Simulation summary

[HSE06 on r²SCAN geometries] amorphous In-Ga oxide (In:Ga = 1:2), H atom (of a hydroxyl; nearest O at 0.970 and 2.53 Å; its O has Ga at 1.97 Å (which has 5 O), Ga at 1.99 Å (6 O)) at interstitial H (charge +1; as a hydroxyl; nearest metals Ga at 2.5 Å, Ga at 2.5 Å, Ga at 2.7 Å, Ga at 3.3 Å and Ga at 3.5 Å) (remark: such values missed their lab check, which had only other elements; a learned potential made the glass): electric quadrupole coupling constant C_Q of the ²H nucleus = 0.289 MHz, quadrupolar asymmetry = 0.02
[HSE06 on r²SCAN geometries] a-InGaZnO (In:Ga:Zn = 1:3:2), H atom (of a hydroxyl; nearest O at 0.979 and 1.94 Å; its O has Ga at 1.83 Å (which has 4 O), Zn at 2.19 Å (3 O)) at interstitial H (charge -1; as a hydroxyl; nearest metals Ga at 2.3 Å, Zn at 2.5 Å, Ga at 2.8 Å, Zn at 2.8 Å and Ga at 2.9 Å) (remark: such values missed their lab check, which had only other elements; a learned potential made the glass; metals trap two of the electrons, and in HSE06 such forms are almost never as stable as charge +1): electric quadrupole coupling constant C_Q of the ²H nucleus = 0.251 MHz, quadrupolar asymmetry = 0.04
[DFT-r2SCAN] reduced-density amorphous InGaZnO4 (ρ = 5.24 g cm⁻³), H atom (of a hydroxyl; nearest O at 0.975 and 1.90 Å; its O has Zn at 1.97 Å (which has 4 O), In at 2.22 Å (5 O), In at 2.46 Å (3 O)) at interstitial H (charge -1; as a hydroxyl; nearest metals Zn at 2.5 Å, In at 2.5 Å, In at 2.6 Å, Zn at 2.6 Å and In at 3.6 Å) (remark: such values missed their lab check, which had only other elements; a learned potential made the glass; metals trap two of the electrons, and in HSE06 such forms are almost never as stable as charge +1; includes a lasting rearrangement of the glass): electric quadrupole coupling constant C_Q of the ²H nucleus = 0.265 MHz, quadrupolar asymmetry = 0.05
[LAK on r²SCAN geometries] amorphous In2O3, H atom (neighbours In at 1.90 Å (which has 5 O), In at 2.02 Å (5 O); nearest O at 2.52 and 2.56 Å) at interstitial H (charge -1; as H on metal; nearest metals In at 1.9 Å, In at 2.0 Å, In at 2.8 Å, In at 2.8 Å and In at 3.1 Å) (remark: such values missed their lab check, which had only other elements; a learned potential made the glass; usually not the lowest form at this charge; includes a lasting rearrangement of the glass; the sign means little, as η is near 1): electric quadrupole coupling constant C_Q of the ²H nucleus = 0.034 MHz, quadrupolar asymmetry = 0.90